First-principles data

- GaSc3N (space group P63/mmc): MACE-MPA-0 (machine-learned potential) elastic stiffness constant C11 183.5 GPa, elastic stiffness constant C12 40.55 GPa, elastic stiffness constant C13 12.27 GPa, elastic stiffness constant C33 190.4 GPa, elastic stiffness constant C44 -0.62 GPa
- Na2SCl4IBr (space group I4): PET-MAD-S 1.6 (machine-learned potential) (remark: doubtful: the cell is unstable against strain in DFT) elastic stiffness constant C11 28.38 GPa, elastic stiffness constant C12 11.65 GPa, elastic stiffness constant C13 3.87 GPa, elastic stiffness constant C33 46.98 GPa, elastic stiffness constant C44 -20.73 GPa
- AlCu2Ir (space group F-43m): SevenNet-0 (machine-learned potential) elastic stiffness constant C11 188.6 GPa, elastic stiffness constant C12 196.9 GPa, elastic stiffness constant C44 57.24 GPa
- ZnPtF4 (space group I-4): DFT (PBEsol) (remark: doubtful: the cell is unstable against strain in DFT) elastic stiffness constant C11 10.70 GPa, elastic stiffness constant C12 113.7 GPa, elastic stiffness constant C13 22.06 GPa, elastic stiffness constant C33 18.49 GPa, elastic stiffness constant C44 6.97 GPa
- ScB4N5 (space group I-4m2): SevenNet-l3i5 (machine-learned potential) elastic stiffness constant C11 578.6 GPa, elastic stiffness constant C12 68.06 GPa, elastic stiffness constant C13 237.1 GPa, elastic stiffness constant C33 568.5 GPa, elastic stiffness constant C44 -29270 GPa
- AlCaAs (space group I4/mmm): HSE06 hybrid DFT (remark: doubtful: the cell is unstable against strain in DFT) elastic stiffness constant C11 54.84 GPa, elastic stiffness constant C12 82.09 GPa, elastic stiffness constant C13 24.52 GPa, elastic stiffness constant C33 90.32 GPa, elastic stiffness constant C44 32.03 GPa
- hafnium diphosphide (HfP2) (space group P6/mmm): PET-OMAD-S (machine-learned potential) (remark: doubtful: the cell is unstable against strain in DFT) elastic stiffness constant C11 140.0 GPa, elastic stiffness constant C12 145.0 GPa, elastic stiffness constant C13 81.01 GPa, elastic stiffness constant C33 201.6 GPa, elastic stiffness constant C44 3.80 GPa
- AuMoTa2 (space group Fm-3m): MACE-MPA-0 (machine-learned potential) elastic stiffness constant C11 224.4 GPa, elastic stiffness constant C12 246.0 GPa, elastic stiffness constant C44 72.61 GPa
- ordered Ba0.5Ca0.5 (space group Pm-3m): PET-OMAD-S (machine-learned potential) elastic stiffness constant C11 11.97 GPa, elastic stiffness constant C12 12.86 GPa, elastic stiffness constant C44 8.04 GPa
- Ga3In4N2As5 (space group R3m): DFT (PBEsol) (remark: doubtful: the cell is unstable against strain in DFT) elastic stiffness constant C11 33.09 GPa, elastic stiffness constant C12 105.4 GPa, elastic stiffness constant C13 44.36 GPa, elastic stiffness constant C33 144.7 GPa, elastic stiffness constant C44 24.40 GPa
- Mo2CuAl (space group P4/mmm): DFT (PBEsol) (remark: doubtful: the cell is unstable against strain in DFT) elastic stiffness constant C11 230.3 GPa, elastic stiffness constant C12 277.2 GPa, elastic stiffness constant C13 131.8 GPa, elastic stiffness constant C33 305.9 GPa, elastic stiffness constant C44 115.2 GPa
- LiAg3S2 (space group R-3m): DFT-LDA (remark: doubtful: it relaxed to a cell whose proportions differ from the given one's by over 8%) elastic stiffness constant C11 39.25 GPa, elastic stiffness constant C12 21.00 GPa, elastic stiffness constant C13 35.48 GPa, elastic stiffness constant C33 82.95 GPa, elastic stiffness constant C44 7.41 GPa
- InK2F5 (space group P4/mmm): SG4 (remark: doubtful: the cell is unstable against strain in DFT) elastic stiffness constant C11 29.80 GPa, elastic stiffness constant C12 3.83 GPa, elastic stiffness constant C13 5.80 GPa, elastic stiffness constant C33 105.8 GPa, elastic stiffness constant C44 -7.54 GPa
- Sn8PtIn3 (space group Pm-3m): DFT (PBEsol) elastic stiffness constant C11 76.72 GPa, elastic stiffness constant C12 41.87 GPa, elastic stiffness constant C44 -2.12 GPa
- SrNb2Pt2 (space group I4/mmm): DFT (PBEsol) (remark: doubtful: the cell is unstable against strain in DFT) elastic stiffness constant C11 155.8 GPa, elastic stiffness constant C12 86.61 GPa, elastic stiffness constant C13 122.4 GPa, elastic stiffness constant C33 178.9 GPa, elastic stiffness constant C44 -38.54 GPa
- BaFr2Cl4 (space group I4/mmm): PET-MAD-S 1.6 (machine-learned potential) elastic stiffness constant C11 33.39 GPa, elastic stiffness constant C12 2.56 GPa, elastic stiffness constant C13 3.47 GPa, elastic stiffness constant C33 19.93 GPa, elastic stiffness constant C44 -23.57 GPa